Calculated properties

| formula | system | functional | result |
|---|---|---|---|
| the transition state of the gas-phase protolysis MoCl2I2 + HI → MoClI3 + HCl | triplet path | ωB97X-D3(BJ) | Mo···Cl separation in the bond undergoing cleavage 2.43 Å; bond order (Mayer) of the Mo–Cl bond undergoing cleavage 0.65; H···I separation in the bond undergoing cleavage 2.07 Å; bond order (Mayer) of the H–I bond undergoing cleavage 0.32; length of the forming Mo–I bond 2.76 Å; Mayer bond order of the incipient Mo···I bond 0.79 |
| transition state of the gas-phase protolysis MoCp2Cl2 + CH3OH → Mo(CH3O)Cp2Cl + HCl | on the singlet surface | ωB97X-D3(BJ) | Mo···Cl separation in the bond undergoing cleavage 3.21 Å; bond order (Mayer) of the Mo–Cl bond undergoing cleavage 0.35; H···O separation in the bond undergoing cleavage 0.99 Å; bond order (Mayer) of the H–O bond undergoing cleavage 0.86; length of the forming Mo–O bond 2.98 Å; Mayer bond order of the incipient Mo···O bond 0.17 |
| first-order saddle point along the gas-phase silylation pathway from MoOCl3 + SiH2Cl2 to MoO(SiHCl2)Cl2 + HCl | along the doublet reaction coordinate | ωB97X-D3(BJ) | Mo···Cl separation in the bond undergoing cleavage 2.47 Å; bond order (Mayer) of the Mo–Cl bond undergoing cleavage 0.65; H···Si separation in the bond undergoing cleavage 1.97 Å; bond order (Mayer) of the H–Si bond undergoing cleavage 0.15; length of the forming Mo–Si bond 2.65 Å; Mayer bond order of the incipient Mo···Si bond 0.72 |
| the transition state of the gas-phase protolysis MoH2(O)Cl2 + H2 → MoH3(O)Cl + HCl | singlet path | ωB97X-V | Mo···Cl separation in the bond undergoing cleavage 2.59 Å; bond order (Mayer) of the Mo–Cl bond undergoing cleavage 0.58; scissile H–H bond length 0.95 Å; breaking-bond H-H bond order (Mayer) 0.41; length of the forming Mo–H bond 1.83 Å; Mayer bond order of the incipient Mo···H bond 0.45 |